Simulation summary

At the PBE level, InAlP2 in P-4m2 (-3% strain applied along the [001] axis) shows a volume per atom of 23 Å^3/atom.